Simulation summary

Crystal, Symmetry, System, Method, Remark, Mean phonon-defect scattering rate from the mass change alone (1.5 THz) [ns⁻¹], Mean phonon-defect scattering rate from the mass change alone (2 THz) [ns⁻¹], Mean phonon-defect scattering rate from the mass change alone (3 THz) [ns⁻¹], Mean phonon-defect scattering rate from the mass change alone (4 THz) [ns⁻¹], Mean phonon-defect scattering rate from the mass change alone (6 THz) [ns⁻¹], Mean phonon-defect scattering rate from the mass change alone (8 THz) [ns⁻¹]
alpha-Ga2O3, R-3c, "La on Ga's site, neutral, La relaxed off the site, 1e20 defects/cm³", PBEsol (partly with r2SCAN force constants) + T-matrix and Boltzmann transport, the same calculation in r2SCAN missed its lab check; the change in the bonds probably reaches beyond the atoms calculated, 0.36, 1.6, 29, 41, 31, 26